r2SCAN+rVV10 gives TlBiSeCl2 [Cmcm] a mh* along a of 0.087 m_0, an effective mass of holes in the c direction of 0.098 m_0 and a hole effective mass along [010] of 5.6 m_0.
r²SCAN gives Mg2Cr3TiS8 [R-3m] a hole eff. mass (ab plane) of 2.7 m_0 and an effective mass of holes in the c direction of 1.4 m_0.